DFT results

crystal; space group; functional; result
RbAgZnTe2; Cmme; r2SCAN+rVV10; "electron effective mass along a 0.35 m_0; electron effective mass along b 0.42 m_0; electron m* (∥ c) 0.96 m_0"
In2SiF6; P63mc; r²SCAN; "in-plane (ab) electron effective mass 1.5 m_0; electron m* (∥ c) 0.94 m_0"
LiMnF4; I41md; r2SCAN+U; "in-plane (ab) electron effective mass 28 m_0; electron m* (∥ c) 4.2 m_0"
MgAl2O4; R3m; r²SCAN; "in-plane (ab) electron effective mass 0.41 m_0; electron m* (∥ c) 0.60 m_0"
LiSr2Fe2N3; C2/c; r²SCAN; "electron effective mass at 19° from [101] 0.66 m_0; electron effective mass at 19° from [10−1] 4.7 m_0; electron effective mass along b 7.0 m_0"
CsEu(SeO4)2; R-3; r²SCAN; in-plane (ab) electron effective mass 45 m_0
Sr3CaNp2N6; C2/m; r²SCAN; "me* (4° from c*) 0.57 m_0; electron effective mass along b 0.69 m_0; me* (4° from [100]) 1.6 m_0"
Cs3RbMn2Br8; P-3m1; r2SCAN+U+rVV10; "in-plane (ab) electron effective mass 0.46 m_0; electron m* (∥ c) 0.51 m_0"
Mg2CdPuO6; R3; r²SCAN; electron m* (∥ c) 8.1 m_0
Na4Sc3NpSe8; R-3m; r²SCAN; "in-plane (ab) electron effective mass 0.70 m_0; electron m* (∥ c) 1.4 m_0"
BaCaPb2Cl8; Pmmm; r2SCAN+rVV10; "electron m* (∥ c) 0.36 m_0; electron effective mass along a 0.37 m_0; electron effective mass along b 0.92 m_0"
HgCdO2; C2/m; r²SCAN; "me* (19° from c*) 0.25 m_0; electron effective mass along b 0.42 m_0; me* (19° from [100]) 0.58 m_0"